DFT results

| crystal | symmetry | theory | bulk density of states at the Fermi level [states/(eV atom)] |
|---|---|---|---|
| cubic OsSi | Pm3̄m, No. 221 | PBEsol + non-self-consistent spin-orbit coupling on rescaled r2SCAN geometries | 0.122 |